* Mn7Pd9 in I4/mmm: DFT-LDA net magnetic moment 0.25 μB per atom
* Cd6SSe2Te3 in Pmm2: Stillinger-Weber (force field) shear modulus (Hill average) 24.96 GPa, Young's modulus (Hill average) 63.80 GPa, Poisson's ratio (Hill average) 0.278, longitudinal speed of sound in a polycrystal 3.769 km/s, transverse speed of sound in a polycrystal 2.089 km/s, elastic Debye temperature 222.5 K